According to PBE+D3(BJ), Cd2BiCl in R3m has a ΔHf of -0.22 eV per atom.
According to PBEsol, HfTiRu2O8 in P2/m has a ΔHf of -2.15 eV per atom.